Task: estimate the r2SCAN result for hexagonal InGaO₃.
Answer: electronic part of the relative permittivity at the r²SCAN level 4.09

Q: What does r2SCAN give for tetragonal Cd4 Mg1 O5 (space group I4/m, #87)?
A: The electronic part of the relative permittivity at the r²SCAN level is 5.17.

Q: What does r2SCAN give for 1T-HfS2 (space group P-3m1)?
A: The electronic part of the relative permittivity at the r²SCAN level is 7.51.
Experimentally, it has an electronic permittivity of 6.2 (in the basal plane, infrared reflectivity).

Task: estimate the r2SCAN result for SrIn2Te2Se2 (space group Cccm).
Answer: electronic part of the relative permittivity at the r²SCAN level 6.95

Task: estimate the r2SCAN result for wolframite-type MgWO4 (space group P2/c).
Answer: electronic part of the relative permittivity at the r²SCAN level 4.12

Q: What does r2SCAN give for monoclinic Hg1 Te3 Zn2 (space group Cc, #9)?
A: The electronic part of the relative permittivity at the r²SCAN level is 9.30.

Q: What does r2SCAN give for wurtzite-stannite Cu₂MgSiSe₄?
A: The electronic part of the relative permittivity at the r²SCAN level is 7.05.

Q: What does r2SCAN give for wurtzite GaAs (space group P63mc)?
A: The electronic part of the relative permittivity at the r²SCAN level is 10.93.
Experiment gives GaAs (F-43m) an electronic permittivity of 10.88 (300 K, derived from static permittivity and phonon energies by Lyddane-Sachs-Teller relation).

Task: estimate the r2SCAN result for triclinic Li₄As₂O₇ (lithium pyroarsenate) (space group P1̄, #2).
Answer: electronic part of the relative permittivity at the r²SCAN level 2.62

Task: estimate the r2SCAN result for tetragonal Ca4 Mg1 O5 (space group I4, #79).
Answer: electronic part of the relative permittivity at the r²SCAN level 3.48

Q: What does r2SCAN give for orthorhombic Bi1 Li1 O4 Si1 (space group Pnma, #62)?
A: The electronic part of the relative permittivity at the r²SCAN level is 3.93.

Q: What does r2SCAN give for monoclinic LiV₃O₈ (lithium trivanadate) (space group P2₁/m, #11)?
A: The electronic part of the relative permittivity at the r²SCAN level is 4.46.

Q: What does r2SCAN give for tetragonal Hg1 Mg2 Se5 Zn2 (space group I4̄m2, #119)?
A: The electronic part of the relative permittivity at the r²SCAN level is 6.04.

Task: estimate the r2SCAN result for Cd5TeS4 (space group I-4m2).
Answer: electronic part of the relative permittivity at the r²SCAN level 6.03

Q: What does r2SCAN give for tetragonal Al2 Ge1 Te1 (space group I4̄2d, #122)?
A: The electronic part of the relative permittivity at the r²SCAN level is 9.94.

Task: estimate the r2SCAN result for stannite-type silver zinc tin sulfide.
Answer: electronic part of the relative permittivity at the r²SCAN level 6.93